With r2SCAN with spin–orbit coupling, we obtain for free holes in Ti$_{3}$TeO$_{8}$ (P1) (remark: The holes are so heavy that they may hop rather than move in bands, which the calculation assumes) a Seebeck coefficient α for a doping density of 1e+18/cm³ at 600 K of 766 μV K⁻¹, a Seebeck coefficient α for a doping density of 1e+19/cm³ at 600 K of 568 μV K⁻¹, a Seebeck coefficient α for a doping density of 1e+20/cm³ at 600 K of 369 μV K⁻¹ and a Seebeck coefficient α for a doping density of 1e+21/cm³ at 600 K of 167 μV K⁻¹.